According to r2SCAN+rVV10, the reaction SiH2Cl* + H* → SiH2* + HCl(g) (elimination from an adsorbed fragment; the group's Cl leaves with the other site's H) at the two atoms of one dimer (Ge-SiH2Cl and Ge-H) on otherwise H-terminated Ge(001)-(2×1) (A = 2.56 nm² per surface cell) has a Cl-H distance at the transition state (a bond that the reaction forms) of 1.35 Å, a Si-Cl distance at the transition state (a bond that the reaction breaks) of 2.95 Å, a Ge-H distance at the transition state (a bond that the reaction breaks) of 2.34 Å and a lower bound on the transition state's imaginary frequency of 153 cm-1.